| Crystal | Space group | Theory | Result |
|---|---|---|---|
| monoclinic Cs2RbSbBr6 | P2_1/c | r2SCAN+rVV10 | Bader partial charge averaged over Cs sites 0.86 e; Bader partial charge averaged over Rb sites 0.83 e; Bader partial charge averaged over Sb sites 1.46 e; Bader partial charge averaged over Br sites -0.67 e |
| monoclinic GeBr4 | P2_1/c | r2SCAN+rVV10 | Bader partial charge averaged over Ge sites 1.53 e; Bader partial charge averaged over Br sites -0.38 e |
| tetragonal LaAuSb2 | P4/nmm | r2SCAN+rVV10 | Bader partial charge averaged over La sites 1.52 e; Bader partial charge averaged over Au sites -0.57 e; Bader partial charge averaged over Sb sites -0.47 e |
| monoclinic K2PuI4Cl2 | C2/m | r2SCAN+U | Bader partial charge averaged over K sites 0.89 e; Bader partial charge averaged over Pu sites 2.00 e; Bader partial charge averaged over I sites -0.60 e; Bader partial charge averaged over Cl sites -0.69 e |
| monoclinic MgTa2(P2O7)3 | P2_1/c | r2SCAN | Bader partial charge averaged over Mg sites 1.80 e; Bader partial charge averaged over Ta sites 3.19 e; Bader partial charge averaged over P sites 3.91 e; Bader partial charge averaged over O sites -1.51 e |
| Mg5Pd4Zn | P4/mmm | r2SCAN | Bader partial charge averaged over Mg sites 1.58 e; Bader partial charge averaged over Pd sites -1.66 e; Bader partial charge averaged over Zn sites -1.24 e |
| monoclinic La8Sb3As3 | C2 | r2SCAN+rVV10 | Bader partial charge averaged over La sites 1.32 e; Bader partial charge averaged over Sb sites -1.71 e; Bader partial charge averaged over As sites -1.80 e |
| monoclinic BaAu2As2 | C2/m | r2SCAN | Bader partial charge averaged over Ba sites 1.37 e; Bader partial charge averaged over Au sites -0.40 e; Bader partial charge averaged over As sites -0.29 e |
| orthorhombic YRuSi2 | Pnma | r2SCAN | Bader partial charge averaged over Y sites 1.67 e; Bader partial charge averaged over Ru sites -1.15 e; Bader partial charge averaged over Si sites -0.26 e |
| trigonal ErYCu2O4 | P-3m1 | r2SCAN | Bader partial charge averaged over Er sites 2.20 e; Bader partial charge averaged over Y sites 2.23 e; Bader partial charge averaged over Cu sites 0.55 e; Bader partial charge averaged over O sites -1.38 e |
| triclinic Pd3InP | P1 | r2SCAN | Bader partial charge averaged over Pd sites -0.23 e; Bader partial charge averaged over In sites 0.76 e; Bader partial charge averaged over P sites -0.07 e |
| orthorhombic TiGe | Pnma | r2SCAN | Bader partial charge averaged over Ti sites 1.26 e; Bader partial charge averaged over Ge sites -1.26 e |